Computed values

RPBE//rev-vdW-DF2 predicts that c-C5H5(a) → c-[CCHCHCHCH](a) + H(a) on CoSi2(111) (Si-terminated) has an activation barrier relative to the adsorbed reactant of 0.66 eV.
ωB97M-V//r²SCAN+rVV10 predicts that the reaction Zn* + 2 F* + 2 SiH4(g) → Zn vacancy + ZnH2(g) + 2 SiH3F(g) at a top Zn atom (originally bonded to 5 F) on (110) facet of ZnF2 (1.65 nm² cell) (remark: r2SCAN+rVV10 missed its lab check on which materials etch) has an energy change of the overall reaction per etched atom of 2.50 eV.
r²SCAN (VASP) predicts that Ar interstitial at the (111) ISF in Si [No. 227] (charge 0) (remark: not checked against measurements) has a ΔE_seg, most favourable site in the fault, negative values favouring segregation of -1.720 eV.
B3LYP-D4/C-PCM with no outer waters gives Cu(C2O4)(OH)(H2O)2⁻ (aq) (square pyramidal, doublet, ligand bound by 2 carboxyl O; ligand, in any protonation state: oxalate) a shortest copper–carboxyl oxygen bond length of 1.975 angstrom, a longest bonded Cu–O(carboxy) distance of 2.016 angstrom, a length of the Cu–O(H) bond of 1.895 angstrom, a minimum Cu–O(H2O) bond distance of 2.083 angstrom and a largest Cu–Ow bond distance of 2.373 angstrom.
r²SCAN+rVV10 predicts that the band of the skeletal bend at C bonded to three C and N (mixed with the C-C stretch of CH3 bonded to C; rock of CH3 bonded to C; the highest in wavenumber of 3 such; 5 modes per cell) at the reacting site after the step O-H* + Mo(NtBu)2(NMe2)2 → O-Mo(NtBu)2(NMe2)* + HNMe2 on (101)-oriented alpha-cristobalite SiO2 with 4.9 Q3 Si-OH surface sites per nm² (1.6 nm² cell) (remark: such values missed their lab check in r2SCAN+rVV10; the product may have lower forms) has an intensity-weighted ⟨ν̃_harm⟩ of 1211 cm-1.
transition-state theory on r²SCAN+rVV10 predicts that butyl(dimethylamino)dimethylsilane adsorbed on non-crystalline HfO2 with 6.7 surface OH groups per square nanometer (1.19 nm² cell) (remark: not checked against measurements; crowded by its periodic images; one patch of a glass that a learned potential made) has an Arrhenius activation energy for molecular desorption (250 °C) of 1.28 eV, a log10 of the prefactor of molecular desorption in s⁻¹ at 250 °C of 20.4, a log10(k_des/s⁻¹) for molecular desorption at 150 °C of 5.1, a log10(k_des/s⁻¹) for molecular desorption at 250 °C of 8.0, a log10(k_des/s⁻¹) for molecular desorption at 350 °C of 10.0 and a log10(k_des/s⁻¹) for molecular desorption at 450 °C of 11.4.
r2SCAN meta-GGA gives a Rh interstitial in 4H-SiC [No. 186] (net spin 1 μB at charge 0 and 0 μB at charge -1) (remark: the carrier changes its orbital on the way; from an extrapolated curve; such barriers missed their lab check, and real ones can be far lower) an Eb,p (classical, CC diagram, q = -1 before capture) of 0.34 eV.
rev-vdW-DF2//r²SCAN+rVV10 gives RuO2(110), starting from the clean surface, with 3.4 O per nm² each exchanged for 2 Cl (1.18 nm² cell) (remark: its electronic state is in doubt) a work function of 6.59 eV and a work function change relative to the unmodified surface of 0.82 eV.
r²SCAN-D4//ωB97X-D3(BJ) predicts that the gas-phase dissociative electron attachment e⁻ + YCl2(OEt) → YCl2⁻ + OEt (remark: not checked against measurements; a structure keeps a stray imaginary mode) has a thermochemical threshold at 0 K of 3.65 eV.
LAK ΔSCF on r²SCAN geometries gives a Ga atom (neighbours O at 1.79, 1.86, 1.91 and 1.92 Å; nearest metal Zn at 2.84 Å) in amorphous InGaZnO4 of low density (5.53 g/cm³) (defect-free, quenched sample 6) (remark: not checked against measurements; a learned potential made the glass) a Ga 2p core-level binding energy shift relative to the Ga average in the defect-free film of 0.27 eV.
r²SCAN+rVV10 predicts that an M-phase (P21/c) ZrO2 (-101) film with 8 layers of metal ions and vacuum on both sides (with 1 HF taken up on each face per 35 Å² cell) (remark: the same calculation in HSE06 missed its lab check; sensitive to the arrangement of H; the k-mesh can miss a band edge) has an ionization energy from the bulk VBM averaged over both surfaces of 7.62 eV.
r²SCAN+rVV10 gives B/Mo(110) (single adatom) (remark: this method missed its lab check on barriers) a lowest hopping diffusion barrier of 1.029 eV.